When the gas-phase insertion transition state [Ti(CH3)Cl3···SiCl2]‡ leading to Ti(SiCl2CH3)Cl3 (reaction path with spin multiplicity 1) is calculated with ωB97X-D3(BJ), the Ti-C distance (breaking bond) is 2.03 Å, the Ti-C Mayer bond order (breaking bond) is 1.17, the Ti-Si distance (forming bond) is 3.44 Å, the Ti-Si Mayer bond order (forming bond) is 0.10, the Si-C distance (forming bond) is 3.33 Å and the Si-C Mayer bond order (forming bond) is 0.00.